At the PET-OMAD-S (machine-learned potential) level, Ba2AsP7 (P1) shows an incompressibility of 26 GPa.